Calculated properties

When the reaction Ga(C2H5)2* → GaC2H5* + H* + C2H4(g) (β-hydride elimination; the group's β H atom goes to a surface Ge atom that is three or more bonds from its site) at the two atoms of one dimer (Ge-Ga(C2H5)2 and Ge-H) on Ge-terminated Si(001)-2×1, otherwise clean (2.36 nm² cell) is calculated with r²SCAN+rVV10 (remark: not checked against measurements; the surface rearranged as it relaxed), the activation energy is 0.75 eV and the E_a,rev (from adsorbed products) is 0.64 eV.

We ran r²SCAN+rVV10 on the etch step CCl4(g) → CCl3 (on 3 Ni) + Cl (on 3 Ni), where the CCl3 is held only through its Cl, with no bond from its C to the surface (CCl4 breaking its C-Cl bond) on clean (111) surface of nickel (0.83 nm² cell) (remark: not checked against measurements; no saddle was found) and found that its energy barrier from the start of the reaction path is 0.00 eV.

We ran r²SCAN+rVV10 on the reaction O-H* + O-B(OH)2* → (O)2B(OH)* + H2O (condensation; following O-H* + BCl3 → O-BCl2* + HCl and then O-BCl2* + H2O → O-BCl(OH)* + HCl and then O-BCl(OH)* + H2O → O-B(OH)2* + HCl; the grafted B is bonded to one O of the surface) on amorphous SiO2 surface with an OH density of 4.1 nm⁻² (1.45 nm² cell) (remark: not checked against measurements; one patch of a glass that a learned potential made) and found that its activation energy is 0.75 eV and its activation energy of the reverse reaction starting from the adsorbed products is 0.90 eV.

We ran HSE06-D3(BJ)//r²SCAN+rVV10 on the reaction GeH4(g) + Cl* → GeH3* + HCl(g) (exchange with a surface group; the two bonds swap partners) at a surface Sn atom next to Ge on (2×1) phase of Cl-covered Ge(001) (2.56 nm² cell) (remark: not checked against measurements) and found that its E_a (relative to the adsorbed state) is 1.49 eV, its saddle-point energy relative to the separated reactants is 1.26 eV, its activation energy of the reverse reaction starting from the adsorbed products is 1.46 eV and its overall activation energy, largest rise from any state to a later one, with desorption included is 1.49 eV.

When the etch step COF2(g) → COF (near the surface, with no covalent bond to it) + F (on 3 Mo) (COF2 breaking its C-F bond) on single-layer MoS2 with one upper-sublayer S vacancy per 16 upper-sublayer S atoms (1.40 nm² cell) is calculated with r²SCAN+rVV10 (remark: not checked against measurements), the forward barrier from the adsorbed state is 1.60 eV, the relative TS energy (separated reactants = 0) is 1.33 eV, the E_a,rev is 0.57 eV and the overall E_a (max. rise from any state to a later state) is 1.60 eV.

We ran RPBE//r²SCAN+rVV10 on the reaction CH(CH3)2* → H* + C3H6(g) (β-hydride elimination; the group's β H atom goes to a surface Ge atom that is two bonds from its site) at the two atoms of one dimer (Ge-CH(CH3)2 and Ge-H) on (001)-(2×1) surface of Ge, clean away from the reaction site (2.56 nm² cell) (remark: not checked against measurements) and found that its activation energy is 1.76 eV, its activation energy of the reverse reaction starting from the adsorbed products is 0.64 eV and its overall activation energy, largest rise from any state to a later one, with desorption included is 1.76 eV.

We ran rev-vdW-DF2//r²SCAN+rVV10 on the reaction C3H8(g) → CH(CH3)2* + H* (dissociative adsorption; CH(CH3)2 goes to the Ga atom and H to the N atom) at two top atoms that face each other across a trough (bare Ga and bare N) on bare GaN(10-10) (1.32 nm² cell) (remark: r2SCAN+rVV10 missed its lab check on barriers) and found that its E_a (relative to the adsorbed state) is 0.79 eV, its saddle-point energy relative to the separated reactants is 0.39 eV, its E_a,rev is 1.34 eV and its energetic span of the reaction path (largest rise from any state to a later one) is 0.79 eV.

We ran HSE06-D3(BJ)//r²SCAN+rVV10 on the reaction C2H5* + H* → C2H6(g) (recombinative desorption) at the two atoms of one dimer (Ga-C2H5 and As-H) on otherwise clean GaAs(001)–c(4 × 4)-α (the dimer is the middle one of its block, 1.28 nm² cell) (remark: r2SCAN+rVV10 missed its lab check on barriers; the surface rearranged as it relaxed) and found that its activation energy is 1.51 eV and its activation energy of the reverse reaction starting from the adsorbed products is 1.96 eV.

We ran RPBE//r²SCAN+rVV10 on the reaction O-H* + SiMe2(NMe2)2 → O-SiMe2(NMe2)* + HNMe2 (first ligand exchange) on monoclinic HfO2(-111) ALD starting surface with 2.3 terminal hydroxyls and 2.3 bridging hydroxyls (OH) per nm² (1.31 nm² cell) (remark: r2SCAN+rVV10 missed its lab check on barriers; a higher saddle may lie on the way; a lower path may exist; the barrier may be largely the molecule's release from another site) and found that its activation barrier, largest rise from a minimum to a saddle is 0.53 eV.

When the reaction H* + H* → H2(g) (recombinative desorption) at two bonded surface atoms (In-H and Sb-H) on otherwise bare InSb(110) (1.80 nm² cell) is calculated with ωB97M-V//r²SCAN+rVV10 (remark: r2SCAN+rVV10 missed its lab check on barriers), the activation energy is 1.46 eV and the activation energy of the reverse reaction starting from the adsorbed products is 1.74 eV.

We ran rev-vdW-DF2//r²SCAN+rVV10 on the etch step (*N)SiF3 + HF(g) + H2O(g) → *NH + H2O(g) + SiF4(g) (HF breaking the last Si-N back bond, with H2O as the proton's relay; once the site has reacted with 2 HF) on amorphous Si3N4 terminated with 4.3 F atoms and 4.3 NH groups per nm² (at the Si that starts bonded to F at 1.57, F at 1.57, F at 1.58 and N at 1.68 Å, whose 1.68 Å bond breaks, 1.16 nm² cell) (remark: r2SCAN+rVV10 missed its lab check on barriers; a higher saddle may lie on the way; its edge-sharing tetrahedra may be unusually reactive; one patch of a glass that a learned potential made; one site of one small amorphous model; the reference surface relaxed to a lower form; the surface is metastable, as it has a lower form) and found that its forward barrier from the adsorbed state is 1.03 eV, its relative TS energy (separated reactants = 0) is -0.04 eV, its reverse barrier height measured from the adsorbed product state is 1.48 eV and its overall activation energy (maximum energy rise from any state to any later state, desorption included) is 1.14 eV.

We ran r²SCAN on r²SCAN+rVV10 geometries on the reaction Si-O + NH3 → Si-NH2 + H-O of one molecule with one Si-O bond in TiSi2O6 glass (at one 1.64 Å bond picked for a low transition state, with the attacked Si bonded to 4 O, and the leaving O to 1 Si and 1 Ti at an angle of 140° to the bond) (remark: barely checked against measurements; a learned potential made the glass; other bonds change too; probably about 0.2 eV too low, to judge by coupled cluster on molecules; the search is unsure in glasses with a metal; includes the molecule's move from another atom, where it may react more easily) and found that its barrier height from the molecule's lowest-energy configuration adjacent to the bond is 1.05 eV.